First-principles data

[HSE06] MgCdSi2As4(1 1 0) surface [I-4], outermost layer As, subsurface MgSi, from the bulk band edges: ionization potential (IP) = 5.41 eV
[HSE06] AgSbSO2F6(0 1 0) surface [P2_1/c], outermost layer O (out of SO), subsurface F, O, S (out of SO), 2 F, Ag (out of AgSb), Sb (out of AgSb), 2 F, O (out of SO), F, F, F, O, S (out of SO) and 2 F, from the bulk band edges: ionization potential (IP) = 9.52 eV